Computed values

[r2SCAN+rVV10] F-terminated m-ZrO2(-111) (18.0 F nm⁻²), top Zr atom (originally bonded to 6 F; already out on the surface, 6.4 Å from its lattice site) carrying 4 hfac (the surface has 4 F fewer), rebuilt surface, 1.33 nm² simulation cell (remark: crowded by its periodic images; the surface has many rebuilt forms, and lower ones may exist; the surface is metastable, as it has a lower form): atoms-in-molecules (AIM) Bader charge of Zr = 2.81 e, summed ligand Bader charge = -2.75 e, outward shift of the Zr atom = 1.01 Å, shortest Zr–surface bond length = 2.11 Å, number of bonds anchoring the zirconium atom to the surface that remain = 1